First-principles data

| Crystal | Space group | Theory | Bulk modulus K [GPa] |
|---|---|---|---|
| Ga3Mo(NO2)4(NO3)16 | P1 | r²SCAN+rVV10 | 15 |
| orthorhombic V12CuGe3 | Pmmm, no. 47 | PBEsol | 199 |